First-principles data

1. low-density amorphous structure of InGaZnO₄ at 5.53 grams per cubic centimetre, In atom (bonded to 6 O; 3.57 Å from the defect) at an O vacancy holding two H (charge 0; as two H on metals; the missing O was bonded to 3 In and 1 Ga; nearest metals Ga at 1.9 Å, In at 2.3 Å, In at 2.4 Å, In at 2.8 Å and In at 3.6 Å): HSE06 on r²SCAN geometries (remark: such values missed their lab check, which had only other elements; a learned potential made the glass; includes a lasting rearrangement of the glass) quadrupole coupling C_Q of ¹¹⁵In 104 MHz
2. amorphous Si₃N₄ film surface with NH₂ and NH site densities of 4.3 and 4.3 nm⁻², respectively, dichlorodimethylsilane adsorbed, simulation cell cross-section 1.16 nm²: transition-state theory on ωB97M-V//r²SCAN+rVV10 (remark: not checked against measurements; one patch of a glass that a learned potential made; the slab has a lower form) Arrhenius activation energy of molecular desorption (250 °C) 0.57 eV, log10 of the rate constant of molecular desorption in s⁻¹ (150 °C) 10.6, log10 of the rate constant of molecular desorption in s⁻¹ (250 °C) 11.9, log10 of the rate constant of molecular desorption in s⁻¹ (350 °C) 12.7
3. bimolecular gas-phase insertion step GeH₂ + SiH₄ → GeH₃SiH₃: transition-state theory with Eckart tunneling on PBE0-D3(BJ)//ωB97X-D3(BJ) (remark: the same calculation in ωB97M-V missed its lab check on rates; overstated, as the saddle lies below the reactants; may be far slower at low pressure) log10 of the rate constant in cm³ molecule⁻¹ s⁻¹ (100 °C, high-pressure limit) -9.3, log10 of the rate constant in cm³ molecule⁻¹ s⁻¹ (200 °C, high-pressure limit) -9.4, log10 of the rate constant in cm³ molecule⁻¹ s⁻¹ (300 °C, high-pressure limit) -9.5, log10 of the rate constant in cm³ molecule⁻¹ s⁻¹ (400 °C, high-pressure limit) -9.7
4. 8-formula-unit BaTiO₃ perovskite supercell with 1 Sn substituted for Ti, fully relaxed, space group R3m: PBEsol (remark: not checked against measurements) lowest zone-center optical phonon (40-atom cell, no LO-TO splitting) 96 cm-1, highest zone-center optical phonon (40-atom cell, no LO-TO splitting) 768 cm-1
5. bare (111)-oriented rhodium surface, Cl atom (bonded to Zr, and to Rh of the surface; one of 4 alike) of intact adsorbed ZrCl4, coverage 1.01 × 10¹⁴ cm⁻²: r²SCAN ΔSCF on r²SCAN+rVV10 geometries (remark: not checked against measurements) core-level Cl 2p3/2 binding-energy shift (relative to Cl bonded to Zr in gaseous ZrCl4, after adding the adsorbate-free surface's work function) -2.53 eV, initial-state part of the Cl 2p3/2 shift (relative to Cl bonded to Zr in gaseous ZrCl4, after adding the adsorbate-free surface's work function) 0.11 eV, final-state (screening) part of the Cl 2p3/2 shift (relative to Cl bonded to Zr in gaseous ZrCl4, after adding the adsorbate-free surface's work function) -2.64 eV
6. cyclo[C(C(CH₂)₂)CH(O)CHC(CH₂)CHCH]* + O* → cyclo[C(C(CH₂)₂)CH(O)CHC(CH)CHCH]* + OH* on Ru(0001): harmonic transition-state theory on r²SCAN+rVV10//rev-vdW-DF2 (remark: the same calculation in rev-vdW-DF2 missed its lab check on barriers) log10 of the forward rate constant in s⁻¹ (200 °C, per site at unit coverages) -8.1, log10 of the forward rate constant in s⁻¹ (300 °C, per site at unit coverages) -4.4, log10 of the forward rate constant in s⁻¹ (400 °C, per site at unit coverages) -1.7, log10 of the backward rate constant in s⁻¹ (300 °C, per site at unit coverages) 4.7
7. Cu/Cu(111), single adatom at a B-type step with alternating Cu and Mn edge atoms: transition-state theory on PBEsol (remark: the same calculation in r2SCAN+rVV10 missed its lab check on barriers; the added element's arrangement is assumed; the prefactor is assumed, and may be tenfold off; only a scale, as the barrier is under 3 kT) rate per path of descending the step by exchange (250 °C) 1.6e+11 s⁻¹, rate per path of descending the step by exchange (400 °C) 2.8e+11 s⁻¹
8. amorphous SiO2 with 4.1 Si-CH3 per nm², (cyclopentadienyl)tris(dimethylamido)hafnium adsorbed, 1.45 nm² cell: r²SCAN+rVV10 (remark: not checked against measurements; one patch of a glass that a learned potential made; the slab may have a lower form) molecular adsorption energy (negative if bound) -0.76 eV
9. t-PbTiO₃(001) (space group P4mm) between Ni-terminated NiAl(001) electrodes in short circuit, 17 cation planes with TiO₂ outermost, NiAl (structure type CsCl) strained to the film's in-plane cell, sharp-interface monodomain model: PBEsol on r²SCAN+rVV10 geometries (remark: the same calculation in r2SCAN+rVV10 missed its lab check; carriers spilled into the film in r2SCAN+rVV10, so barriers and fields reflect a pinned band edge, not the interface; includes any change in the interface's bonding) change in the electron barrier on polarization switching (pointing away from the electrode minus toward it) 0.97 eV
10. amorphous InGaZnO_x (In/Ga/Zn molar ratio 1/2/1), O atom (neighbours Ga at 1.84 Å (which has 4 O), Ga at 1.86 Å (4 O), Zn at 1.89 Å (4 O); 2.48 Å from the defect) at an O vacancy (charge +2; the missing O was bonded to 3 Ga; nearest metals Ga at 2.5 Å, Ga at 2.7 Å, Ga at 3.3 Å, Zn at 3.3 Å and Zn at 3.4 Å): r²SCAN with a full core hole (remark: such values missed their lab check; a learned potential made the glass; includes a lasting rearrangement of the glass) shift of the onset of the O K-edge absorption (relative to the same atom without the defect) 0.15 eV, shift of the centroid of the O K-edge absorption (relative to the same atom without the defect) -0.24 eV
11. zinc-blende gallium phosphide (space group No. 216), Ga vacancy defect (v_Ga), charge -2, spin 1/2, about C3v symmetry, nucleus: Ga with 4 P at 2.36 to 2.39 Å, 2.36 Å from the atom with the most spin, mean of 3 alike: r²SCAN on HSE06 geometries (remark: the isotropic part lacks core polarization; in a test radical the isotropic part was over 25% off the all-electron value) isotropic ⁶⁹Ga hyperfine coupling a -35.5 MHz, axial ⁶⁹Ga hyperfine coupling b (A∥ = a + 2b) 2.08 MHz
12. diamond cubic silicon, substitutional Cr (Cr_Si), defect charge -1, electron spin 3/2, point symmetry close to C_3v: PBEsol on HSE06 geometries net spin on all the Cr atoms 2.81 electrons, net spin on all the Si atoms 0.19 electrons
13. amorphous InGaZnO_x (In/Ga/Zn molar ratio 3/1/2), In atom (bonded to 6 O at 2.12 to 2.38 Å), defect-free, melt-quenched sample 2: LAK on r²SCAN geometries (remark: such values missed their lab check, which had only other elements; a learned potential made the glass) quadrupole coupling C_Q of ¹¹⁵In 204 MHz
14. the aqueous cleavage of the Sc-O bond of Sc(OH)2(H2O)-OSc(OH)2(H2O) (a cluster model of Sc2O3) by HF with H3O⁺, 3 further explicit waters, etchant at 1 mol/L, its parts already together, a path on which the metal first binds the new group: ωB97M-V/C-PCM//B3LYP-D4 (remark: this method missed its lab check; the metal has fewer neighbors than in many solids, so may react far more easily than its film; the metal may hold too few waters; ωB97M-V's barriers on metals are below measured ones; forms with a further bridge, which can be much lower, were left out) Gibbs energy barrier at 25 °C (largest rise from the reactants or any minimum reached first) 71.1 kJ/mol, log10 of the Eyring rate per bond in s⁻¹ (25 °C, 1 mol/L of preassociated etchant) 0.3
15. gaseous V(NEtMe)2, name: bis(ethylmethylamido)vanadium: ωB97M-V//ωB97X-D3(BJ) V 3d share of the orbital emptied by vertical ionization 96 %, root-mean-square radius of the orbital emptied by vertical ionization 1.0 Å
16. Co substituting for Al at the (211) twin boundary in θ-CuAl2, segregant areal density 2.71 nm^-2: r²SCAN (remark: may include another fault beside the boundary) shortest Co-Al distance 2.42 Å, shortest Co-Cu distance 2.66 Å, Bader charge of the Co solute -1.60 e, expansion normal to the boundary, relative to the clean one -0.10 Å
17. gas-phase dissociative ionization e⁻ + AsH2(OtBu) → AsH2⁺ + OtBu + 2 e⁻: r²SCAN-D4//ωB97X-D3(BJ) (remark: not checked against measurements) thermochemical threshold energy at 0 K 12.25 eV
18. Yb-doped polar orthorhombic ZrO₂ (Pca2₁) with Yb on 12.5% of cation sites and charge-compensating vacancies on 3.12% of O sites, mechanically free, single Zr₂₈Yb₄O₆₂ SQS, monodomain, long axis as 1, polarization as 3, sign of P taken from the fluorite reference: r²SCAN (remark: not checked against measurements) piezoelectric constant e31 -0.06 C/m², piezoelectric constant e32 -1.31 C/m², piezoelectric constant e15 -0.04 C/m², piezoelectric constant e24 1.00 C/m²
19. two FeB-type TiSi(010) electrodes joined by 3.1 O atoms per nm², written bottom/top, parallel close-packed rows: r²SCAN (remark: an idealized interface; a lower structure may exist) net Bader charge per area of the O -4.7 e/nm²
20. zinc-blende indium phosphide, Mo-on-In substitution (Mo_In), defect conc. 1E20/cm3, q = +1, 2 unpaired e⁻, excl. free-carrier scattering: HSE06 (partly with r²SCAN force constants) + T-matrix and Boltzmann transport (remark: the same calculation in r2SCAN missed its lab check on dopants that give free carriers; the defect's scattering is probably a little low; leaves out scattering by the defect's spin or reorientation) lattice thermal conductivity at 300 K (with only the defect's force-constant change) 42.5 W/(m K)
21. amorphous Ga₂O₃, O atom (neighbours Ga at 1.91 Å (which has 4 O), Ga at 1.94 Å (5 O), Ga at 1.96 Å (4 O); 2.39 Å from the defect) at an O vacancy (charge +1; the missing O was bonded to 2 Ga; nearest metals Ga at 1.7 Å, Ga at 1.9 Å, Ga at 3.0 Å, Ga at 3.5 Å and Ga at 3.6 Å): LAK on r²SCAN geometries (remark: not checked against measurements; a learned potential made the glass; this form is never the stable one in HSE06) isotropic ¹⁷O hyperfine coupling -36.6 MHz, principal ¹⁷O hyperfine value (smallest in size) -23.1 MHz, principal ¹⁷O hyperfine value (middle in size) -23.2 MHz, principal ¹⁷O hyperfine value (largest in size) -63.5 MHz
22. gaseous OF⁺, cation of: oxygen monofluoride: ωB97M-V//ωB97X-D3(BJ) ground-state spin multiplicity 3
23. gaseous Sb(vinyl), name: vinylantimony: ωB97M-V without VV10//ωB97X-D3(BJ) dipole moment 0.60 D
24. 3C-silicon carbide, Sn-on-Si substitution (Sn_Si), charge state 0, 1×10²⁰ defects per cm³: r²SCAN + T-matrix and Boltzmann transport (remark: this method missed its lab check) mean phonon-defect scattering rate from the mass change alone (2 THz) 0.89 ns⁻¹, mean phonon-defect scattering rate from the mass change alone (3 THz) 7.1 ns⁻¹, mean phonon-defect scattering rate from the mass change alone (4 THz) 52 ns⁻¹, mean phonon-defect scattering rate from the mass change alone (6 THz) 320 ns⁻¹, mean phonon-defect scattering rate from the mass change alone (8 THz) 82 ns⁻¹, mean phonon-defect scattering rate from the mass change alone (12 THz) 59 ns⁻¹
25. bare NiSi(010), in the setting Pnma, whose b is the shortest axis, C atom (bonded to 3 H and Ga, and to Ni of the surface) of intact adsorbed GaMe3, coverage 0.89 per nm²: PBEsol ΔSCF on r²SCAN+rVV10 geometries (remark: not checked against measurements; the thin slab distorts; the surface is metastable, as it has a lower form; at best metastable, as a reacted form is lower) core-level C 1s binding-energy shift (relative to C bonded to 3 H and Ga in gaseous GaMe3, after adding the adsorbate-free surface's work function) -1.45 eV
26. delta-AuSn: RPBE (remark: not checked against measurements) squared Drude plasma energy (along a) 53.2 eV², squared Drude plasma energy (along c) 42.9 eV²
27. divanadium nitride (V₂N) (space group No. 162), Ru-on-N substitution (Ru_N), most stable of the symmetry-inequivalent sites, chemical-potential limits from the pure elements or the onset of spontaneous vacancies, other compounds neglected: optB86b-vdW on r²SCAN geometries (remark: not checked against measurements) solution energy (V-rich, Ru from bulk Ru) 3.42 eV, solution energy (N-rich, Ru from bulk Ru) 6.70 eV
28. gas-phase dissociative ionization e⁻ + InMe2(dmae) → InMe2 + dmae⁺ (rearranged) + 2 e⁻, dmae: 2-dimethylaminoethoxo: PBE0-D3(BJ)//ωB97X-D3(BJ) (remark: not checked against measurements) thermochemical threshold energy at 0 K 8.82 eV
29. the gas-phase oxidative addition Ru(cod)(CO)2 + SiH4 → RuH(SiH3)(cod)(CO)2, cod: 1,5-cyclooctadiene: r²SCAN-D4//ωB97X-D3(BJ) (remark: the same calculation in ωB97M-V missed its lab check on transition metals' reaction enthalpies; the path may end in a higher isomer of the product) reaction enthalpy at 298 K -110.1 kJ/mol
30. a free-standing (110) film of 8 cation layers cut from tetragonal (P42/nmc) HfO2, indexed on a 3.6 × 3.6 × 5.2 Å cell, bare: one-shot HSE06 on r²SCAN+rVV10 orbitals and geometries (remark: not checked against measurements; it may have no barrier to the lower form; only metastable) surface energy (mean of both faces) 1.72 J/m2, energy relative to the bulk monoclinic (P21/c) phase 504.0 meV per cation
31. SiH/C54-TiSi₂(111) (Si-terminated, Si precoverage 17.6 nm⁻²), cell cross-section 1.36 nm^2: rev-vdW-DF2 (remark: the surface itself rearranges; the layer rearranges into a lower form than its reference; an adsorbed state may be short-lived; the layer has a lower arrangement that the search missed; the search may have missed a lower arrangement of the layer) shortest bond from adsorbate Si to surface Si 2.35 Å, Si-H bond length within the adsorbate 1.50 Å
32. fluorinated α-Al2O3(0001), with 5.1 terminal F and 5.1 bridging F per nm², band of the Al-F stretch of F bonded to Al (mixed with the motion of the slab's own bonds; 7 modes per cell), 1.4 nm² cell: r²SCAN+rVV10 (remark: such values missed their lab check in r2SCAN+rVV10) harmonic wavenumber (intensity-weighted mean) 945 cm-1